First-principles data

At the r2SCAN on HSE06 geometries level, the vacancy-Sc pair (V(O)–Sc(Zr)) in monoclinic zirconia (charge 0, spin 1/2, on the O site with 3 Zr at a mean 2.09 Å, about C1 symmetry, nucleus: O with 2 Zr at 2.03 to 2.06 Å and 1 Sc at 2.13 Å, 3.62 Å from the atom with the most spin) (remark: in a test radical the isotropic part was over 25% off the all-electron value) shows an isotropic part of the ¹⁷O hyperfine tensor of -10.3 MHz and a uniaxial hyperfine constant b of the oxygen-17 nucleus (A∥ = a + 2b) of -2.51 MHz. At the optB88-vdW//rev-vdW-DF2 level, the dissociation step *RhCl(PF3)2 → *RhCl(PF3) + *PF3 on the (100) facet of Rh (remark: the same calculation in rev-vdW-DF2 missed its lab check; a bond is so stretched that an adsorbate may be little more than its pieces; it probably has a faster way to split) shows an Ea from the adsorbed reactant of 0.05 eV. According to r2SCAN ΔSCF on r2SCAN+rVV10 geometries, an O atom (bonded to C, and to Si of the surface) of intact adsorbed acetylacetone (enol) on unterminated 4H-SiC(11-20) surface (adsorbed at a surface density of 0.93 × 10¹⁴ per cm²) (remark: not checked against measurements; at best metastable, as a reacted form is lower) has a shift in oxygen 1s binding energy from that of oxygen bonded to carbon in acetylacetone vapor of -0.71 eV, an initial-state part of the O 1s shift (relative to O bonded to C in gaseous Hacac) of 0.85 eV and an O 1s final-state (relaxation) shift relative to O bonded to C in gas-phase acacH of -1.56 eV. According to r2SCAN, an O atom (bonded to 4 In; 3.46 Å from the defect) at an O vacancy holding one H (charge -1; as H on metal; the missing O was bonded to 2 In, 1 Ga and 1 Zn; nearest metals Ga at 1.8 Å, In at 2.1 Å, In at 2.2 Å, Zn at 2.2 Å and In at 3.5 Å) in non-crystalline In–Ga–Zn oxide with [In]:[Ga]:[Zn] = 5:1:3 (remark: such values missed their lab check; a learned potential made the glass; it may ionize in a larger cell; metals trap two of the electrons, and in HSE06 such forms are almost never as stable as charge +1) has an oxygen-17 quadrupolar coupling C_Q of -2.16 MHz and a quadrupolar asymmetry of 0.73. At the r2SCAN level, Y substituting for Mo (Y(Mo)) in molybdenum phosphide (MoP) (P-6m2, No. 187) shows a net Bader charge of yttrium of 1.55 e, a magnetic moment on the Y atom of 0 μB, a trace of the relaxation volume tensor of 12.8 Å^3, a shortest Y-P interatomic distance of 2.60 angstrom and a shortest Y-Mo interatomic distance of 3.20 angstrom. At the HSE06 ΔSCF on r2SCAN+rVV10 geometries level, a surface C atom (bonded to 3 C, and to Cl of the adsorbate; 0.1 Å above the adsorbate-free surface's top heavy atom) beside reacted SiCl4 (split into Cl3Si (on C) and Cl (on C)) on bare (100) face of diamond, reconstructed 2×1 with symmetric dimers (adsorbed at a surface density of 0.99 × 10¹⁴ per cm²) (remark: its lab check passed, but had no case like this; other products may be lower) shows a C 1s BE (vs. E_vac of the adsorbate-free surface, one-point calibration to experiment) of 292.09 eV and a C 1s chemical shift referenced to the substrate's own C 1s line of 1.09 eV. According to HSE06 on r2SCAN geometries, an H atom (neighbours Zn at 1.56 Å (which has 3 O), Zn at 1.75 Å (2 O); nearest O at 2.81 and 2.85 Å) at an O vacancy holding one H (charge 0; as H on metal; the missing O was bonded to 1 Ga and 3 Zn; nearest metals Zn at 1.5 Å, Zn at 1.9 Å, Zn at 2.3 Å, Ga at 2.5 Å and In at 3.6 Å) in non-crystalline In–Ga–Zn oxide with [In]:[Ga]:[Zn] = 1:3:6 (remark: not checked against measurements; a learned potential made the glass; it may ionize in a larger cell; this form is never the stable one in HSE06) has a ¹H Fermi contact hyperfine coupling of 56 MHz, a ¹H hyperfine interaction along the principal axis of weakest coupling of 51.3 MHz, an intermediate-magnitude principal value of the ¹H hyperfine tensor of 51.9 MHz and a ¹H A-tensor principal value (largest by absolute value) of 64.7 MHz. According to LAK on r2SCAN geometries, an O atom (bonded to 3 Ga; 3.79 Å from the defect) at interstitial H (charge +1; as a hydroxyl; nearest metals Ga at 2.4 Å, Ga at 2.4 Å, Ga at 2.7 Å, In at 3.1 Å and Ga at 3.1 Å) in non-crystalline In–Ga–Zn oxide with [In]:[Ga]:[Zn] = 1:4:1 (remark: such values missed their lab check; a learned potential made the glass) has an oxygen-17 quadrupolar coupling C_Q of 3.45 MHz.